Crystal	Symmetry	Method	Volume [Å³/atom]
CuNb	Pm-3m	DFT (LDA)	14.3